{"formula": "Ga2Mo3VC2", "sg": "#156", "case": "Vac(Mo)× defect (site 2 of 3), periodic cell with 32 atoms", "xc": "N12", "remark": "doubtful: the average over energy may be far from the value at the Fermi level itself, and can even change the other way", "density of states N(E) averaged over approximately EF ± 0.4 eV [states/eV per atom]": 0.591}
{"formula": "MgTaN2", "sg": "I41/amd", "case": "O substituting for N, 1 in 16", "xc": "r2SCAN meta-GGA", "density of states N(E) averaged over approximately EF ± 0.4 eV [states/eV per atom]": 0.169}
{"formula": "MgLa2Rh4Si3", "sg": "P-4m2", "case": "neutral Si vacancy (5-fold site), 30-atom cell", "xc": "HSE06 hybrid DFT", "density of states N(E) averaged over approximately EF ± 0.4 eV [states/eV per atom]": 0.400}
{"formula": "Mn8NbHf3", "sg": "#160", "case": "V(Mn)× defect (site 3 of 4), periodic cell with 36 atoms", "xc": "r2SCAN meta-GGA", "remark": "doubtful", "density of states N(E) averaged over approximately EF ± 0.4 eV [states/eV per atom]": 0.907, "spin polarization ratio near the Fermi energy [%]": 8.63, "total spin moment per cell [Bohr magnetons]": 30.16, "largest atomic spin magnetic moment [Bohr magnetons]": 2.780}
{"formula": "WTa4Te10", "sg": "#8", "xc": "HSE06 hybrid DFT", "density of states N(E) averaged over approximately EF ± 0.4 eV [states/eV per atom]": 0.490}
{"formula": "Rh5Ti4Sc", "sg": "#123", "case": "Ti(Rh)× defect (site 2 of 3), periodic cell with 40 atoms", "xc": "AM05", "density of states N(E) averaged over approximately EF ± 0.4 eV [states/eV per atom]": 1.007}
{"formula": "Ga4ZnSr2Ge3", "sg": "#115", "case": "V(Ga)× defect (site 3 of 3), periodic cell with 30 atoms", "xc": "HSE06 hybrid DFT", "density of states N(E) averaged over approximately EF ± 0.4 eV [states/eV per atom]": 0.241}
{"formula": "Ga2B3N3As2", "sg": "#8", "case": "Ge(As) defect (3-fold site), doped with 25% germanium", "xc": "DFT (PBEsol)", "density of states N(E) averaged over approximately EF ± 0.4 eV [states/eV per atom]": 0.073}
{"formula": "Pd9TaSb2", "sg": "#123", "case": "Zn(Pd) defect (site 1 of 4), doped with 11.1% zinc", "xc": "PBEsol+SOC", "density of states N(E) averaged over approximately EF ± 0.4 eV [states/eV per atom]": 0.821}
{"formula": "BaSr3Pd", "sg": "I4mm", "xc": "r2SCAN meta-GGA", "density of states N(E) averaged over approximately EF ± 0.4 eV [states/eV per atom]": 0.735}
{"formula": "Zr6C5", "sg": "#12", "case": "Ge(C) defect (site 1 of 3), 1 of 15 replaced", "xc": "HSE06 hybrid DFT", "density of states N(E) averaged over approximately EF ± 0.4 eV [states/eV per atom]": 0.221}
{"formula": "Hf4ZnInC2", "sg": "P-6m2", "case": "neutral Hf vacancy (site 2 of 2), 32-atom cell", "xc": "HSE06 hybrid DFT", "density of states N(E) averaged over approximately EF ± 0.4 eV [states/eV per atom]": 0.341}
{"formula": "In2Cu2PdPtZr2", "sg": "#115", "case": "In(Pd)× defect, periodic cell with 32 atoms", "xc": "HSE06 hybrid DFT", "density of states N(E) averaged over approximately EF ± 0.4 eV [states/eV per atom]": 0.207}
{"formula": "BiSr3O6", "sg": "#148", "case": "Sn(Bi) defect (site 2 of 2), 1 of 4 replaced", "xc": "r2SCAN meta-GGA", "density of states N(E) averaged over approximately EF ± 0.4 eV [states/eV per atom]": 0.994}
{"formula": "Zr2WMoS8", "sg": "Pm", "case": "Ta substituting for Zr (site 2 of 2), 1 in 8", "xc": "rVV10", "density of states N(E) averaged over approximately EF ± 0.4 eV [states/eV per atom]": 0.585}
{"formula": "rhombohedral bismuth", "sg": "#166", "case": "Be(Bi) defect, 1 of 32 replaced", "xc": "r²SCAN+SOC", "density of states N(E) averaged over approximately EF ± 0.4 eV [states/eV per atom]": 0.257}
{"formula": "Al2PAs", "sg": "#12", "case": "V(Al)× defect (next to 2 Al, 2 As and 4 P), periodic cell with 32 atoms", "xc": "r²SCAN+SOC", "remark": "doubtful", "density of states N(E) averaged over approximately EF ± 0.4 eV [states/eV per atom]": 0.312}
{"formula": "La3Co2Sn7", "sg": "P2/m", "xc": "r2SCAN meta-GGA", "density of states N(E) averaged over approximately EF ± 0.4 eV [states/eV per atom]": 0.607}
{"formula": "Y4O3", "sg": "#69", "xc": "DFT (PBEsol)", "remark": "doubtful: it relaxed to a cell whose proportions differ from the given one's by over 8%", "density of states N(E) averaged over approximately EF ± 0.4 eV [states/eV per atom]": 0.582}
{"formula": "B2 IrAl", "sg": "Pm-3m", "xc": "r2SCAN meta-GGA", "remark": "doubtful", "density of states N(E) averaged over approximately EF ± 0.4 eV [states/eV per atom]": 0.325}
{"formula": "BiIn2Au3", "sg": "#63", "xc": "GAM", "density of states N(E) averaged over approximately EF ± 0.4 eV [states/eV per atom]": 0.377}
{"formula": "Cu4AgF8", "sg": "#12", "case": "V(Cu)× defect (site 2 of 2), periodic cell with 26 atoms", "xc": "DFT (PBEsol)", "remark": "doubtful: the average over energy may be far from the value at the Fermi level itself, and can even change the other way", "density of states N(E) averaged over approximately EF ± 0.4 eV [states/eV per atom]": 0.375, "spin polarization ratio near the Fermi energy [%]": -63.42}
{"formula": "Ti2HfGe2", "sg": "#127", "case": "C(i)× defect, periodic cell with 30 atoms", "xc": "mBEEF", "density of states N(E) averaged over approximately EF ± 0.4 eV [states/eV per atom]": 0.624}
{"formula": "Hf3Si2", "sg": "#127", "xc": "MGGAC", "density of states N(E) averaged over approximately EF ± 0.4 eV [states/eV per atom]": 0.580}
{"formula": "AlPt2CaGe", "sg": "#129", "xc": "r2SCAN meta-GGA", "density of states N(E) averaged over approximately EF ± 0.4 eV [states/eV per atom]": 0.507}
{"formula": "PtRh2Ru7", "sg": "#187", "xc": "WC", "density of states N(E) averaged over approximately EF ± 0.4 eV [states/eV per atom]": 0.996}
{"formula": "Sn6GeSi3", "sg": "#160", "case": "Sn(Si)× defect (next to 1 Ge and 3 Si), periodic cell with 30 atoms", "xc": "TPSS", "remark": "doubtful", "density of states N(E) averaged over approximately EF ± 0.4 eV [states/eV per atom]": 0.137}
{"formula": "RuIrCu2Al8", "sg": "C222", "case": "neutral Cu-on-Al antisite (next to 11 Al, 2 Cu and 2 Ru), 36-atom cell", "xc": "r²SCAN+SOC", "density of states N(E) averaged over approximately EF ± 0.4 eV [states/eV per atom]": 0.344}
{"formula": "Ga4Pt3RuY2", "sg": "#115", "case": "V(Ga)× defect (site 1 of 3), periodic cell with 30 atoms", "xc": "DFT (PBEsol)", "density of states N(E) averaged over approximately EF ± 0.4 eV [states/eV per atom]": 0.514}
{"formula": "Mo3NbS4Se4", "sg": "#187", "xc": "vdW-DF2", "density of states N(E) averaged over approximately EF ± 0.4 eV [states/eV per atom]": 0.246, "isotropic shear modulus μ (Hill approximation) [GPa]": 21.88, "E_VRH [GPa]": 55.96, "elastic constant C11 [GPa]": 146.3, "elastic constant C12 [GPa]": 46.20, "elastic constant C13 [GPa]": 9.46}
{"formula": "Ti4Cu3O12", "sg": "Im-3", "xc": "SOGGA11", "density of states N(E) averaged over approximately EF ± 0.4 eV [states/eV per atom]": 0.333}
{"formula": "Sn3Sc5", "sg": "#193", "case": "H(i)× defect, periodic cell with 32 atoms", "xc": "r2SCAN meta-GGA", "density of states N(E) averaged over approximately EF ± 0.4 eV [states/eV per atom]": 0.642}